Calculated properties

compound	symmetry	theory	result
ZrTiCS	P-6m2	DFT (r2SCAN)	nearest neighbours (Ti–C) 2.19 Å; nearest neighbours (Zr–C) 2.30 Å; nearest neighbours (Ti–S) 2.54 Å; nearest neighbours (Zr–S) 2.67 Å
NaI3O8	P-4	DFT (r2SCAN)	elastic constant (C11) 37.9 GPa; elastic constant (C12) 9.6 GPa; elastic constant (C13) 10.0 GPa; elastic constant (C33) 35.6 GPa; elastic constant (C44) 8.3 GPa; elastic constant (C66) 17.4 GPa